As5 Ga2 In4 P1 (P3m1, #156), at 3 GPa | PBEsol | change in volume -4.424 %
Al1 In1 Mg1 O4 (Imma, #74), +2% uniaxial strain along [001] | HSE06@PBE | calculated band gap 4.3 eV
Nb1 S3 Se1 W1 (C2/m, #12), +1.5% biaxial strain in the (100) plane | PBE+D3(BJ) | lattice constant a 24.88 Å | lattice constant b 3.308 Å | lattice constant c 5.733 Å | density 6.527 g/cm³ | mean distance to the nearest neighbour 2.449 Å | shortest distance from Se to its first shell of neighbours 2.552 Å
MoPt2-type VPt2, -1.2% biaxial strain in the (100) plane | LAK | calculated band gap 0.0 eV
ordered In0.5Al0.5Sb (Pmn21, #31), +0.75% biaxial strain in the (100) plane | PBEsol | lattice constant a 4.451 Å | lattice constant b 7.790 Å | lattice constant c 7.406 Å | density 4.984 g/cm³ | mean distance to the nearest neighbour 2.710 Å | shortest distance from In to its first shell of neighbours 2.799 Å
Cd1 Hg1 S1 Te1 (R3m, #160) | PET-OMat-S (machine-learned potential) | shear modulus (Hill average) 13.24 GPa | Young's modulus (Hill average) 35.86 GPa | elastic constant C11 64.65 GPa | elastic constant C12 30.31 GPa | elastic constant C13 27.49 GPa | elastic constant C33 68.00 GPa
C6 Ge1 Si5 (P3m1, #156), -4.5% biaxial strain in the (0001) plane, other dimensions held | LAK | calculated smallest direct gap 3.829 eV
Cd7 Hg1 S6 Te2 (P3m1, #156), +1% biaxial strain in the (0001) plane | r2SCAN (remark: doubtful: so small a gap may close between the k-points) | calculated band gap 0.0 eV